Calculated properties

CoSi2 (Fm-3m), Si-site Ti (Ti_Si)
functional: r2SCAN
remark: not checked against measurements
defect formation energy relative to the lowest-energy Ti site at the Co-rich limit where a native defect becomes spontaneous: 0.73 eV
defect formation energy relative to the lowest-energy Ti site at the Si-rich limit where a native defect becomes spontaneous: 1.20 eV
formation energy above that of the most favorable Ti site, for chemical potentials at the middle of their allowed range: 0.96 eV

bare W(110) slab, reaction Hf(NMe2)4 → C8H23HfN4* + H* (by C-H scission; Hf(NMe2)4 = tetrakis(dimethylamido)hafnium) at a full inhibitor layer of methanesulfonic acid (bound by MeSO3H → CH3SO3* + ½ H2; 6.1 per nm²), 1.48 nm² periodic slab, gas held at 10 Pa
functional: transition-state theory on rev-vdW-DF2//r2SCAN+rVV10
remark: not checked against measurements; an inhibitor lifts off the surface, over an unknown barrier; an unconfirmed saddle; includes a rearrangement of the surface; the inhibitors move aside, over an unknown barrier; with estimated vibrations
Arrhenius activation energy of the surface reaction starting from the adsorbed state at 250 °C: 1.06 eV
log k (base 10, k in s⁻¹) for the surface reaction from the adsorbed state at 250 °C: -1.7
log10 of the reactive uptake coefficient at 250 °C: -15.6